{"formula": "SrNb4O6", "sg": "P4/mmm", "xc": "r2SCAN", "nearest neighbours (Nb–O) [Å]": 2.03, "nearest neighbours (Sr–O) [Å]": 2.83}
{"formula": "MgMnSi4O10", "sg": "P4/ncc", "xc": "r²SCAN+U", "nearest neighbours (Si–O) [Å]": 1.60, "nearest neighbours (Mg–O) [Å]": 2.07, "nearest neighbours (Mn–O) [Å]": 2.12}
{"formula": "Hf4CuGa", "sg": "P4/mcc", "xc": "r2SCAN", "nearest neighbours (Cu–Cu) [Å]": 2.63, "nearest neighbours (Ga–Ga) [Å]": 2.63, "nearest neighbours (Hf–Cu) [Å]": 2.78}
{"formula": "Ti4W2Si3C3", "sg": "C2/c", "xc": "r2SCAN", "nearest neighbours (W–C) [Å]": 2.06, "nearest neighbours (Ti–C) [Å]": 2.11, "nearest neighbours (W–Si) [Å]": 2.59}
{"formula": "C16H16BFeP", "sg": "P-1", "xc": "r²SCAN+rVV10", "nearest neighbours (C–H) [Å]": 1.08, "nearest neighbours (B–H) [Å]": 1.21, "nearest neighbours (C–C) [Å]": 1.39, "nearest neighbours (C–P) [Å]": 1.80, "nearest neighbours (Fe–C) [Å]": 1.98}
{"formula": "Pt2Cu5Ga", "sg": "Pbam", "xc": "r2SCAN", "nearest neighbours (Pt–Ga) [Å]": 2.55, "nearest neighbours (Cu–Cu) [Å]": 2.58}
{"formula": "Ta3Nb2Mo", "sg": "P2_1/m", "xc": "r2SCAN", "nearest neighbours (Ta–Mo) [Å]": 2.77, "nearest neighbours (Nb–Mo) [Å]": 2.78, "nearest neighbours (Nb–Nb) [Å]": 2.81, "nearest neighbours (Ta–Ta) [Å]": 2.81}
{"formula": "TiSbTe", "sg": "Immm", "xc": "r2SCAN", "nearest neighbours (Sb–Sb) [Å]": 2.81, "nearest neighbours (Ti–Te) [Å]": 2.83}